BiScIn₂O₆ (space group R3); r2SCAN; abs(C_Q) for Sc: 7.60 MHz; maximum scandium nuclear quadrupole resonance (NQR) frequency: 1.63 MHz
MgNiVO(PO₄)₂ (space group Pnma); r²SCAN+U; abs(C_Q) for Ni: 13.4 MHz; maximum nickel nuclear quadrupole resonance (NQR) frequency: 7.32 MHz; vanadium electric field gradient (V_zz): 3.33 ×10²¹ V/m²; η_Q(V): 0.33; abs(C_Q) for V: 4.19 MHz; maximum vanadium nuclear quadrupole resonance (NQR) frequency: 0.889 MHz
SrAu7In2Si2 (space group C2/m); r2SCAN; abs(C_Q) for In: 304 MHz; maximum indium nuclear quadrupole resonance (NQR) frequency: 50.6 MHz; silicon electric field gradient (V_zz): 1.99 ×10²¹ V/m²; η_Q(Si): 0.28
La₂Rh₄AsP₃ (space group P4̄m2); r2SCAN; abs(C_Q) for As: 77.4 MHz; maximum arsenic nuclear quadrupole resonance (NQR) frequency: 38.7 MHz
Pd₄SbAs (space group Cmc2₁); r2SCAN; abs(C_Q) for As: 54.6 MHz; maximum arsenic nuclear quadrupole resonance (NQR) frequency: 28.7 MHz
LiCaPdF₆ (space group P4₂nm); r2SCAN; abs(C_Q) for Ca: 2.53 MHz; maximum calcium nuclear quadrupole resonance (NQR) frequency: 0.494 MHz
SrAlCr₂O₈ (space group Cm); r²SCAN+U; abs(C_Q) for Al: 1.22 MHz; maximum aluminum nuclear quadrupole resonance (NQR) frequency: 0.365 MHz
K₂ZnSnSe₄ (space group I4̄2m); r²SCAN+rVV10; abs(C_Q) for Zn: 4.23 MHz; maximum zinc nuclear quadrupole resonance (NQR) frequency: 1.27 MHz; tin electric field gradient (V_zz): -3.65 ×10²¹ V/m²; η_Q(Sn): 0.00; selenium electric field gradient (V_zz): 28.9 ×10²¹ V/m²; η_Q(Se): 0.62
Co(O₂)F₂ (space group P2/c); r²SCAN+U+rVV10; abs(C_Q) for O: 8.86 MHz; maximum oxygen nuclear quadrupole resonance (NQR) frequency: 2.66 MHz; fluorine electric field gradient (V_zz): -3.85 ×10²¹ V/m²; η_Q(F): 0.02
ZnTiO₃ (space group P1̄); r2SCAN; abs(C_Q) for Ti: 18.2 MHz; maximum titanium nuclear quadrupole resonance (NQR) frequency: 3.68 MHz
Cs₂CuCl₂F₄ (space group I4/mmm); r2SCAN; abs(C_Q) for Cu: 1.84 MHz; maximum copper nuclear quadrupole resonance (NQR) frequency: 0.922 MHz; chlorine electric field gradient (V_zz): 53.4 ×10²¹ V/m²; η_Q(Cl): 0.00; abs(C_Q) for Cl: 105 MHz; maximum chlorine nuclear quadrupole resonance (NQR) frequency: 52.7 MHz
CuScS₂ (space group P3m1); r2SCAN; abs(C_Q) for Sc: 2.96 MHz; maximum scandium nuclear quadrupole resonance (NQR) frequency: 0.635 MHz
CaCoIn4 (space group Cmcm); r2SCAN; abs(C_Q) for Co: 49.8 MHz; maximum cobalt nuclear quadrupole resonance (NQR) frequency: 9.70 MHz
pyrochlore In₂Ge₂O₇; r2SCAN; abs(C_Q) for Ge: 8.62 MHz; maximum germanium nuclear quadrupole resonance (NQR) frequency: 1.44 MHz
CaRuRhGe₂ (space group I4̄m2); r2SCAN; abs(C_Q) for Ru: 23.6 MHz; maximum ruthenium nuclear quadrupole resonance (NQR) frequency: 7.07 MHz; rhodium electric field gradient (V_zz): 4.00 ×10²¹ V/m²; η_Q(Rh): 0.00; germanium electric field gradient (V_zz): 6.66 ×10²¹ V/m²; η_Q(Ge): 0.66
RbScCr2O8 (space group C2/m); r2SCAN; abs(C_Q) for Sc: 3.45 MHz; maximum scandium nuclear quadrupole resonance (NQR) frequency: 0.739 MHz; chromium electric field gradient (V_zz): -0.66 ×10²¹ V/m²; η_Q(Cr): 0.61; abs(C_Q) for Cr: 2.40 MHz; maximum chromium nuclear quadrupole resonance (NQR) frequency: 1.27 MHz
Ni₂VSe₄ (space group P4̄2m); r²SCAN+rVV10; abs(C_Q) for V: 1.64 MHz; maximum vanadium nuclear quadrupole resonance (NQR) frequency: 0.352 MHz; selenium electric field gradient (V_zz): -12.0 ×10²¹ V/m²; η_Q(Se): 0.41
CaIn₂ (space group Imma); r2SCAN; abs(C_Q) for In: 63.3 MHz; maximum indium nuclear quadrupole resonance (NQR) frequency: 10.3 MHz
CeZn₂Ga₂ (space group I4/mmm); r2SCAN; abs(C_Q) for Ga: 29.7 MHz; maximum gallium nuclear quadrupole resonance (NQR) frequency: 14.8 MHz
LiPdCd (space group P3m1); r2SCAN; abs(C_Q) for Pd: 126 MHz; maximum palladium nuclear quadrupole resonance (NQR) frequency: 37.8 MHz; cadmium electric field gradient (V_zz): 1.35 ×10²¹ V/m²; η_Q(Cd): 0.00
Cs₂CaZn₂O₄ (space group C2/m); r2SCAN; abs(C_Q) for Ca: 6.13 MHz; maximum calcium nuclear quadrupole resonance (NQR) frequency: 1.29 MHz; zinc electric field gradient (V_zz): 7.23 ×10²¹ V/m²; η_Q(Zn): 0.75; abs(C_Q) for Zn: 21.3 MHz; maximum zinc nuclear quadrupole resonance (NQR) frequency: 5.88 MHz
Sc2Pd3Zn2 (space group C2/m); r2SCAN; abs(C_Q) for Zn: 14.4 MHz; maximum zinc nuclear quadrupole resonance (NQR) frequency: 3.93 MHz
Sc₄PdGa₂Al (space group R3̄m); r2SCAN; abs(C_Q) for Ga: 0.873 MHz; maximum gallium nuclear quadrupole resonance (NQR) frequency: 0.437 MHz; aluminum electric field gradient (V_zz): -0.30 ×10²¹ V/m²; η_Q(Al): 0.00; abs(C_Q) for Al: 1.08 MHz; maximum aluminum nuclear quadrupole resonance (NQR) frequency: 0.324 MHz
C₁₂H₁₂ClCuN₄O₄S₄ (space group P1̄); r²SCAN+rVV10; abs(C_Q) for Cl: 0.495 MHz; maximum chlorine nuclear quadrupole resonance (NQR) frequency: 0.263 MHz